r²SCAN+rVV10 run on rhombohedral Ba₄HfO₆ (No. 167) finished: calculated density = 6.90 g/cm^3, E_compound − E_competing phases = 57 meV per atom, cohesive energy of the solid = 6.17 eV/atom